Simulation summary

* Si self-diffusion along the Σ7 (321)[-111] symmetric tilt grain boundary in diamond-cubic Si, charge 0: DD-PBE0 (remark: not checked against measurements) diffusion barrier of the Si vacancy along [-111] 2.37 eV, diffusion barrier of the Si vacancy along [1-45] 2.37 eV, Si self-interstitial migration energy along [-111] 1.26 eV, Si self-interstitial migration energy along [1-45] 1.40 eV